DFT results

According to DFT (r2SCAN), one H atom captured by and sitting in an O vacancy of amorphous InGaZnO4 (charge state -1, H bonded to Ga (1.56 Å), closest O 2.62 Å away from H) (remark: a learned potential made the glass; this method's wavenumbers just missed their lab check) has a top harmonic frequency among the H vibrations of 1917 1/cm and a Bader charge of the hydrogen atom of -0.46 e.

According to DFT (r2SCAN), H interstitial in amorphous In-Ga-Zn-O (In:Ga:Zn = 3:2:1) (charge state -1, H bonded to In (1.80 Å), closest O 2.49 Å away from H) (remark: a learned potential made the glass; this method's wavenumbers just missed their lab check) has a top harmonic frequency among the H vibrations of 1488 1/cm and a Bader charge of the hydrogen atom of -0.41 e.